Calculated properties

crystal, space group, functional, D(E) averaged from about 0.2 eV below to about 0.2 eV above EF [states/eV per atom]
Au2Si2Y, "I4/mmm, tetragonal", WC, 0.239